Computed values

crystal  symmetry  case  functional  remark  result
KRb2ScCl6  R-3  -  PET-OMat-S (machine-learned potential)  -  elastic Debye temperature 115.9 K
TiMoN  P31m, no. 157  -  hybrid DFT (HSE06)  -  calculated band gap 0.00 eV
Li₂PbO₃  C2/c, no. 15  -  DFT-PBEsol  -  volume 12.6 Å³/atom
NbPS  Immm  -  DFT-PBEsol  without LO-TO splitting  top optical phonon 445 cm-1
PbCdTe₂  Pmc2₁, no. 26  -  DFT-PBEsol  without LO-TO splitting  top optical phonon 152 cm-1
ZnCd₃Se₂Te₂  Cmm2, no. 35  -  DFT-PBEsol  -  bulk modulus 49 GPa
SnSi5Ge4  Imm2  -  r2SCAN-L  doubtful: it includes the strain energy of another functional's geometry  energy of mixing from SnGe9 and SnSi9 in the Imm2 structure 24.57 meV/atom
Cu₄Hg₂SiGeS₈  Pm, no. 6  -  DFT-PBEsol  -  hole mass (harmonic mean over directions) 0.282 m_e; shear modulus (Hill average) 29.86 GPa; Young's modulus (Hill average) 79.81 GPa; highest zone-centre vibration of the computed cell 493.5 cm⁻¹; energy of mixing from Cu2HgSiS4 and Cu2HgGeS4 in the Pmn21 structure 0.812 meV/atom; Poisson's ratio (Hill average) 0.336
GaAl3AsSb3  Amm2  at 1 GPa  PET-OMAD-S (machine-learned potential)  without LO-TO splitting  top optical phonon 353 cm-1
ScGaAl2N4  P-42m  -  TASK  -  calculated smallest direct gap 4.711 eV
HgZn₂S₃  Imm2, no. 44  -  DFT-PBEsol  -  volume 21.0 Å³/atom
Bi₄SOSe₂Cl₄  Cm, no. 8  under uniaxial strain of +4.5% in the [001] direction, other dimensions fixed  rVV10  -  energy relative to the unstrained cell 5.321 meV/atom; uniaxial stress, positive in tension 1.193 GPa
TiSnTe₄  I-4, no. 82  -  HISS+SOC  -  calculated band gap 0.72 eV
RbK₂CuSe₂  I4/mmm, no. 139  -  hybrid DFT (HSE06)  -  calculated band gap 2.60 eV
CdZn₃Te₃Se  Pmm2, no. 25  -  hybrid DFT (HSE06)  -  mean distance from Te to its 4 nearest neighbours 2.707 Å
In₃GaAlSb₅  R3m, no. 160  -  DFT (r2SCAN)  -  density of states within about 0.2 eV of the Fermi level 0.024 states/eV per atom
ordered In₂.₅Ga₀.₅S₄  I-4, no. 82  under uniaxial strain of +2% in the [110] direction, other dimensions fixed  DFT (r2SCAN)  -  lowest optical phonon at the zone centre (negative if imaginary) 29.57 cm⁻¹
CsNaIn₂Si₂  P4mm, no. 99  -  r2SCAN+SOC  -  volume 30.9 Å³/atom
CuAsS  Pmn2₁, no. 31  -  DFT (LDA)  -  density of states within about 0.2 eV of the Fermi level 0.361 states/eV per atom
SrAu₂  Fd-3m, no. 227  -  optPBE-vdW  -  calculated band gap 0.00 eV
KBeAs  P-6m2, no. 187  -  DFT (LDA)  -  mean electron mass 0.47 m_e
Ga₂Al₄N₅P  P3m1, no. 156  -  HSEsol+SOC  -  density of states within about 0.4 eV of the Fermi level 0.033 states/eV per atom
TaTi₂Mo₃  P4/mmm, no. 123  -  hybrid DFT (HSE06)  -  energy of formation -0.01 eV/atom
MgRh₃B  Amm2, no. 38  -  DFT-PBEsol  without LO-TO splitting  top optical phonon 627 cm-1